Computed values

When sodium yttrium bismuth oxide (Na2YBiO4) (P2/m, #10) (pressure: 7.5 GPa) is calculated with r2SCAN meta-GGA, the lattice parameter a is 5.650 Å, the b is 3.390 Å, the c-axis lattice parameter is 5.915 Å, the density is 6.371 g/cm3, the average distance from each atom to its closest neighbor is 2.318 Å and the distance from bismuth to the closest atom in its first coordination shell is 2.358 Å. When sodium magnesium rhodium hydride (NaMgRhH6) (F-43m, #216) is calculated with RPA@r2SCAN, the ΔH_f is -0.31 eV atom⁻¹.